{"formula": "amorphous SiO2 with 4.1 OH per nm²", "case": "reaction Ru(C6H6)(chd) → Ru(C6H6)* + chd (Ru(C6H6)(chd) = (benzene)(1,3-cyclohexadiene)ruthenium) at a full inhibitor layer of (dimethylamino)trimethylsilane (bound by SiMe3(NMe2) + H* → SiC3H9* + C2H7N; 2.8 per nm²), 1.45 nm² cell", "xc": "ωB97M-V//r2SCAN+rVV10", "remark": "not checked against measurements; a higher saddle may lie on the way; from a constrained structure, not a true saddle; one patch of a glass that a learned potential made; the constraint may raise the top; the slab has a lower form; the true top may be higher", "saddle-point energy relative to the isolated reactants [eV]": 3.67, "activation energy from the adsorbed state [eV]": 4.44, "shift of the transition-state energy by the inhibitor, inhibited less uninhibited surface, each at its best site [eV]": 2.93}
{"formula": "bare Ru(0001) surface", "case": "reaction [C2H5S]* + Ru(EtCp)2 → EtCp* + [C2H5S]Ru(EtCp) (Ru(EtCp)2 = bis(ethylcyclopentadienyl)ruthenium) at a full inhibitor layer of diethyl disulfide (bound by Et2S2 → 2 C2H5S*; 2.5 per nm²), 1.57 nm² surface unit cell", "xc": "r2SCAN+rVV10", "remark": "not checked against measurements; from a constrained structure, not a true saddle", "saddle-point energy relative to the isolated reactants [eV]": 3.52, "activation energy from the adsorbed state [eV]": 4.13}
{"formula": "β-Si₃N₄(0001) slab capped with 6.0 NH₂/nm² and 6.0 NH/nm²", "case": "etch step (*N)2GeF2 + HF(g) + H2O(g) → (*N)GeF3···*NH + H2O(g) (HF adding across the Ge-N back bond, with H2O as the proton's relay; once the site has reacted with 1 HF; Ge in place of the reacting Si atom; the site also has a dative bond to *NH2), 1.50 nm² supercell", "xc": "r2SCAN+rVV10", "remark": "this method missed its lab check on barriers", "ΔETS vs. isolated reactants [eV]": -0.67, "E(TS) − E(adsorbed products) [eV]": 0.63}
{"formula": "amorphous HfO2 with 6.7 OH per nm²", "case": "reaction O-H* + Hf(NMe2)4 → O-Hf(NMe2)3* + HNMe2 (Hf(NMe2)4 = tetrakis(dimethylamido)hafnium) at a full inhibitor layer of (dimethylamino)trimethylsilane (bound by SiMe3(NMe2) + H* → SiC3H9* + C2H7N; 2.5 per nm²), less one molecule per cell,, 1.19 nm² cell", "xc": "rev-vdW-DF2//r2SCAN+rVV10", "remark": "not checked against measurements; from a constrained structure, not a true saddle; one patch of a glass that a learned potential made", "saddle-point energy relative to the isolated reactants [eV]": -0.62, "shift of the transition-state energy by the inhibitor, inhibited less uninhibited surface, each at its best site [eV]": 1.05}
{"formula": "bare W(110) surface", "case": "reaction [C2H3O2]* + Hf(NEtMe)4 → NEtMe* + [C2H3O2]Hf(NEtMe)3* (Hf(NEtMe)4 = tetrakis(ethylmethylamido)hafnium) at a full inhibitor layer of acetic acid (bound by AcOH → C2H3O2* + ½ H2; 7.4 per nm²), less one molecule per cell,, 1.48 nm² surface unit cell", "xc": "optB88-vdW//r2SCAN+rVV10", "remark": "not checked against measurements; from a constrained structure, not a true saddle", "saddle-point energy relative to the isolated reactants [eV]": 3.70, "activation energy from the adsorbed state [eV]": 4.49}
{"formula": "TiN(111), with a full layer of O in the places of the next N, and H on one O in three, carrying the product of O-H* + MoO2Cl2 → O-MoO2Cl* + HCl", "case": "reaction MoO2Cl* + H2 → MoHO2* + HCl, 0.93 nm² surface unit cell", "xc": "optB88-vdW//r2SCAN+rVV10", "remark": "not checked against measurements; a structure isn't fully relaxed", "saddle-point energy relative to the isolated reactants [eV]": 1.64, "energy change of reaction from isolated reactants to adsorbed products [eV]": 1.10, "by-product desorption energy [eV]": 0.34}
{"formula": "a-Al₂O₃ (7.2 OH/nm²)", "case": "reaction O-H* + MoCp2H2 → O-MoH2(C5H5)* + CpH (MoCp2H2 = bis(cyclopentadienyl)dihydridomolybdenum) at a full inhibitor layer of acetic acid (bound by AcOH + OH* → C2H3O2* + H2O; 5.4 per nm²), 1.11 nm² surface unit cell", "xc": "rev-vdW-DF2//r2SCAN+rVV10", "remark": "not checked against measurements; one patch of a glass that a learned potential made; the reference layer relaxed to a lower form; the slab has a lower form", "saddle-point energy relative to the isolated reactants [eV]": 3.67, "activation energy from the adsorbed state [eV]": 4.21, "shift of the transition-state energy by the inhibitor, inhibited less uninhibited surface, each at its best site [eV]": 3.03, "energy change of reaction from isolated reactants to adsorbed products [eV]": 2.33, "E(separated products) − E(separated reactants) [eV]": 2.97}